DFT results

[HSE06] disilicon dinitride oxide (Cmc2_1), O–vacancy complex (O_N–Vac_Si), global-minimum configuration found for each charge state (remark: the supercell may bias an open shell's anisotropy; not checked against measurements): change in formation energy at a hydrostatic volume change of -1.5% (charge 0) = -155 meV, change in formation energy at a hydrostatic volume change of +1.5% (charge 0) = 150 meV, change in formation energy at -2% biaxial strain in the (001) plane (charge 0) = -210 meV, change in formation energy at +2% biaxial strain in the (001) plane (charge 0) = 42 meV, change in formation energy at -1% strain under uniaxial stress along [100] (charge 0) = -51 meV, change in formation energy at +1% strain under uniaxial stress along [100] (charge 0) = 32 meV
[r²SCAN+rVV10] bare Mo(110) slab, N atom (bonded to 3 Mo of the surface) of adsorbed atomic N, surface coverage 0.89 nm⁻²: shortest bond length N-Mo (to the surface) = 1.95 Å, longest bond length N-Mo (to the surface) = 2.08 Å, height above the adsorbate-free surface's top heavy atom = 1.1 Å
[PBE0-D3(BJ) on r²SCAN+rVV10 geometries] amorphous HfO2, one Ar atom, at one cell's lowest site, centred 0.94 Å from the nearest atom of the undisturbed glass, closest contact Ar to O 2.66 Å (remark: not checked against measurements; a learned potential made the glass; bonds of the glass change): solution energy (from the free gas, negative if bound) = 2.08 eV
[r²SCAN] bixbyite In2O3 (Ia-3), Sn on In's site next to interstitial F, charge 0, on the In site with 6 O at 2.18 Å: Bader charge of In (one atom 4.3 Å from the defect's centre) = 1.98 e, Bader charge of In (one atom 5.6 Å from the defect's centre) = 1.94 e
[r²SCAN] tantalum hemicarbide (P-3m1), neutral Ta vacancy defect (Vac_Ta), with pure tantalum as the reservoir for the removed atom (remark: not checked against measurements): defect formation energy = 5.40 eV
[r²SCAN+rVV10] 2-atom Ni cluster on the bare MgO(100) surface, unreacted adsorbed state (remark: this method missed its lab check): energy of the heaped or upright form less the flat-lying form = 0.50 eV
[HSE06 on r²SCAN geometries] interstitial Ga atom in sp²-bonded a-BN, q = +3, midgap Fermi level, mean over the most stable site in each supercell (remark: not checked against measurements; the glass is a bond-switching model; the glass settled further in some cells; charge or spin leaves the guest in some cells; an electronic state is unsure): solution energy (against a free Ga atom) = 0.94 eV
[DD-r²SCAN] alpha-aluminum oxide, Ru substitutional on Al (Ru_Al), overall spin moment 0 μB when the defect charge is -1, 1 μB when it is -2 (remark: one charge is never the lowest (negative U); such values missed their lab check): emission width at 0 K (hole capture at charge -2) = 0.82 eV
[scalar-relativistic r²SCAN] two-atom system of uncharged F and La in free space, lowest state found, referenced to the free atoms (remark: not checked against measurements; r2SCAN's free La atom has a configuration that isn't the lowest in CCSD(T)): interaction energy (1.4 Å apart) = 3.513 eV, interaction energy (1.5 Å apart) = -0.673 eV, interaction energy (1.6 Å apart) = -3.388 eV
[r²SCAN] α-quartz silicon dioxide (P3_221), Ga–H complex (Ga_Si–H_i), overall spin moment 1 μB when the defect charge is +1, 0 μB when it is 0 (remark: one charge would lose its carrier to a band; depends on the cell's size; such energies were too low in their lab check): vertical emission energy if radiative (electron capture at charge +1) = 6.31 eV, vertical photoionization energy (hole release from charge +1) = 0.29 eV
[PBEsol] fcc platinum, substitutional In impurity (In_Pt) (remark: this method missed its lab check): isotropic principal value of the elastic dipole (positive if it expands the crystal) = 6.3 eV
[r²SCAN] amorphous Ga-Zn-O with Ga:Zn = 2:1, O atom (bonded to 3 Ga; 3.95 Å from the defect) at interstitial H (charge -1; as a hydroxyl; nearest metals Zn at 2.6 Å, Zn at 2.6 Å, Zn at 2.6 Å, Zn at 2.7 Å and Zn at 2.7 Å) (remark: not checked against measurements; a learned potential made the glass; metals trap two of the electrons, and in HSE06 such forms are almost never as stable as charge +1; includes a lasting rearrangement of the glass; without the cell's charged background, about 0.2 eV higher per unit of positive charge; with the core hole its sign may differ): initial-state O 1s binding-energy shift (relative to its element's mean in the defect-free film) = -0.49 eV, initial-state O 1s binding-energy shift (relative to the same atom without the defect) = 0.14 eV
[ωB97M-V with measured sublimation enthalpies and rev-vdW-DF2's formation energy of the solid] reaction Ti(N(CH3)2)3Cp(g) + 2 Al(CH3)2Cl(g) + 15/2 H2(g) → TiAl(s) + Al(CH3)Cl2(g) + 3 HCN(g) + 11 CH4(g) (remark: this method missed its lab check): reaction enthalpy at 298 K = -3.44 eV
[ωB97X-D3(BJ)] gaseous InBr3(thf)⁻, doublet, anion of: tribromo(tetrahydrofuran)indium: highest Hirshfeld spin population on one Br atom = 0.16, Hirshfeld spin population on the tetrahydrofuran ligand = 0.00
[r²SCAN] zinc blende indium(III) phosphide, Si substitutional on P (Si_P), overall spin moment 1 μB when the defect charge is 0, 0 μB when it is -1 (remark: depends on the cell's size; such barriers missed their lab check, and real ones can be far lower): Marcus capture barrier (hole capture at charge -1) = 0.01 eV
[HSE06 on r²SCAN+rVV10 geometries] polar orthorhombic (Pca21) ZrO2 with Al on 6.25% of the cation sites and compensating vacancies on 1.56% of the O sites, (111) film at +1% biaxial strain, one quasi-random Zr30Al2O63 cell, uniform polarization reversal with the polar and spacer layers swapping roles: theoretical band gap (at the transition state) = 5.18 eV
[B3LYP-D4/C-PCM] first transition state in the aqueous cleavage of the Si-N bond of Si(NHSiH3)2F-NHSiH3 (a cluster model of silicon nitride) by HF with H3O⁺, 3 further explicit waters, etchant at 1 mol/L, its parts already together, associative path; at this point: Si-F forms: Si-N distance (bond to the leaving group) = 1.827 Å, magnitude of the imaginary frequency = 89 cm-1, Si-F distance (forming bond) = 2.580 Å, angle between the forming bond and the bond to the leaving group = 72 degrees
[r²SCAN+rVV10] AlCl3 adsorbed on hydroxylated wurtzite ZnO(0001), with 5.6 bridging OH per nm², coverage 0.92 per nm², intact (remark: partly dissociated, with a bond stretched by over 18%; the slab has an unscreened polarization field; at best metastable, as a reacted form is lower in r2SCAN+rVV10; a bond of the surface opens): shortest bond from adsorbate Cl to surface Zn = 2.30 Å, shortest bond from adsorbate Al to surface O = 1.80 Å, largest change in Al-Cl bond length on adsorption = 0.397 Å
[r²SCAN ΔSCF] amorphous HfO2 and amorphous SiO2 between TiN(001) electrodes with 1.7 more O per nm², Si atom (bonded to 4 O at 1.61 to 1.63 Å; 3.5 Å into the amorphous SiO2 from the electrode's outer plane) in a stack (remark: atoms' shifts narrowly missed their lab check; one small model of the interface; the shift's zero is unsure by a few tenths of an eV; the frozen core made Si's shifts 12% too large in test molecules): core-level Si 2p binding-energy shift (relative to the mean line 3 to 5.5 Å from the metal in the amorphous SiO2) = -0.51 eV
[LDA] wurtzite Al0.83Sc0.17N alloyed with Ga at 16.7% of the cation sites, zero stress, one Al32Sc8Ga8N48 special quasirandom structure (SQS): lattice constant a = 3.169 Å, lattice constant c = 5.007 Å
[rev-vdW-DF2] Al(N(CH3)2)3Br* decomposition to Al(N(CH3)2)3* + Br* on the Al termination of Al3Ti(110) (remark: this method missed its lab check): activation barrier from the adsorbed reactant = 0.76 eV
[rev-vdW-DF2] the reaction CH3NH* → CH3N* + H* on Si-terminated tetragonal MoSi2(112) (remark: this method missed its lab check): activation barrier from the adsorbed reactant = 1.58 eV
[dielectric-dependent range-separated hybrid r²SCAN] freestanding 1T-SnS2 monolayer with one Ni adatom (remark: the defect holds the carrier little better than the perfect sheet does; a charge is only barely stable; such values missed their lab check): transition level above valence band (+2/+1) = 0.64 eV, transition level below conduction band (+2/+1) = 2.94 eV, transition level relative to the vacuum level (+2/+1) = -7.38 eV
[ωB97X-D3(BJ)] the gas-phase reaction Al(CH3CH(CH3)O)(CH3)2 + Si(NH2)4 → Al(NHSi(NH2)3)(CH3)2 + CH3CH(CH3)OH, second reactant: a molecular model of an amino group; surface modeled: silicon nitride (remark: the new group bends back onto the metal, which a surface may not allow): reaction entropy at 298 K and 1 bar = -8.3 J/(mol K), zero-point contribution to the reaction enthalpy = 2.2 kJ/mol
[CCSD(T)//ωB97X-D3(BJ)] gas-phase dissociative electron attachment e⁻ + InCl2(NMe2) → InCl2 + NMe2⁻ (remark: not checked against measurements): thermochemical threshold energy at 0 K = 1.97 eV
[transition-state theory on optB88-vdW//r²SCAN+rVV10] Si(100)-(2×1), with one H on each dimer atom, 3-hexyne adsorbed, 1.18 nm² cell, gas at 10 Pa (remark: not checked against measurements): log10 of the equilibrium fractional coverage by the intact molecule, ignoring reactions (250 °C) = -7.9
[PBEsol ΔSCF on r²SCAN+rVV10 geometries] bare RuAl (110) substrate, surface Ru atom (bonded to 6 Al and 4 Ru, and to N of the adsorbate; 0.1 Å above the adsorbate-free surface's top heavy atom) beside intact adsorbed NH3, surface coverage 1.00 nm⁻² (remark: its lab check passed, but had no case like this): core-level Ru 3d5/2 binding-energy shift (relative to the substrate's own line) = 0.21 eV
[r²SCAN + harmonic transition-state theory] regular O site near the interface between amorphous In2O3 and amorphous HfO2 on top of it, 0.0 Å into the amorphous HfO2 from interface 1, total charge +1, reaction: O-H → H on another O, sought towards the channel's middle (remark: one path at one site in one model; may include a change elsewhere in the stack; only H's modes are counted, with one too many at the saddle; no tunnelling; not checked against measurements): kinetic isotope effect on the forward rate, hydrogen over deuterium (at 125 °C) = 1.1, kinetic isotope effect on the forward rate, hydrogen over deuterium (at 400 °C) = 1.1, kinetic isotope effect on the reverse rate, hydrogen over deuterium (at 125 °C) = 1.2, kinetic isotope effect on the reverse rate, hydrogen over deuterium (at 400 °C) = 1.1
[HSE06] an O vacancy in amorphous In-Ga-Zn oxide (In:Ga:Zn = 5:1:6), 162-atom sample no. 6, Fermi level at the conduction band minimum, against ½O2 (remark: a learned potential made the glass; not checked against measurements): lowest formation energy plus long-range migration barrier (charge +2) = 2.99 eV
[harmonic transition-state theory on optB88-vdW//rev-vdW-DF2] the reaction SiH* → H* + Si* on Si-terminated HfSi(210) (axes b < c < a) (remark: the same calculation in rev-vdW-DF2 missed its lab check on barriers): log10 of the forward rate constant in s⁻¹ (200 °C) = 9.7, log10 of the forward rate constant in s⁻¹ (300 °C) = 10.3, log10 of the forward rate constant in s⁻¹ (400 °C) = 10.8, log10 of the backward rate constant in s⁻¹ (300 °C, per site at unit coverages) = 9.8
[transition-state theory on HSE06-D3(BJ)//r²SCAN+rVV10] hydroxylated m-ZrO2(-111) with 4.5 bridging OH/nm², tricarbonyl(trimethylenemethane)ruthenium adsorbed on a full inhibitor layer of aniline (bound by aniline + OH* → C6H6N* + H2O; 2.3 per nm²), less one molecule per cell,, 1.33 nm² supercell, gas pressure 10 Pa (remark: not checked against measurements; with estimated vibrations): log10 of the equilibrium fractional coverage by the intact molecule, ignoring reactions (250 °C) = -2.5
[ωB97M-V//ωB97X-D3(BJ)] removal of one neutral fluorine atom from gaseous PFBr2⁻ to leave PBr2⁻ (remark: not checked against measurements): dissociation energy at 0 K = 4.53 eV